DFT results

Crystal & Space group & Case & Functional & Remark & Net spin moment of the cell [μB] & Largest spin moment on one atom [μB] \\
\hline
HfSe3 & P21/m & Co substituting for Se (site 1 of 3), 1 in 24 & r2SCAN+rVV10 & doubtful: the moment doesn't fit the electron count, so bands are partly filled on this k-mesh & 2 & 1.867 \\